Within GGA-PBEsol, intermetallic Ti3Pt in Cmcm is found to have an electronic density of states near the Fermi level (within about 0.2 eV) of 1.171 states/eV per atom, a Voigt–Reuss–Hill shear modulus of 28.80 GPa, a modulus of elasticity (Hill average) of 80.70 GPa, a ν (Hill average) of 0.401, a longitudinal sound speed in the polycrystalline material of 4.499 km/s and a transverse sound velocity v_t of the polycrystalline aggregate of 1.830 km/s.
the strontium tantalum oxide Sr6TaO8 in Fm-3m (-3% biaxial strain in the (001) plane) was studied in SevenNet-l3i5 (machine-learned potential), where its mean atomic volume equals 17.4 A^3/atom.